First-principles data

PET-OMAD-S+D3(BJ) (machine-learned potential) run on Ga₅P₄Sb [I4̄] finished: lowest ω_opt(Γ) (< 0 if imaginary) = 84.79 cm-1
PBEsol run on SrMgPt₂Zn [I4̄m2] finished: lowest ω_opt(Γ) (< 0 if imaginary) = 81.87 cm-1
PET-OMat-S (machine-learned potential) run on Ti₅Ni₇ [P3̄m1] finished: lowest ω_opt(Γ) (< 0 if imaginary) = 76.83 cm-1
MACE-MPA-0 (machine-learned potential) run on MgBeSn₂As₄ [I4̄] finished: lowest ω_opt(Γ) (< 0 if imaginary) = 71.35 cm-1
PBEsol run on LaMn₂GeSi [I4mm] finished: lowest ω_opt(Γ) (< 0 if imaginary) = 139.8 cm-1
PBEsol run on Co₃PtCu₃ [R3m] finished: lowest ω_opt(Γ) (< 0 if imaginary) = 48.73 cm-1
r2SCAN run on V₄C₂PS [P6̄m2] finished: lowest ω_opt(Γ) (< 0 if imaginary) = 140.3 cm-1
PET-OMat-S+D3(BJ) (machine-learned potential) run on RhAsP [P2₁] finished: lowest ω_opt(Γ) (< 0 if imaginary) = 108.3 cm-1